First-principles data

Ta2BaO6 (space group P4/mmm) / MACE-MPA-0 (machine-learned potential) (remark: without LO-TO splitting) / highest phonon wavenumber at q = 0 (without LO–TO splitting) 879 1/cm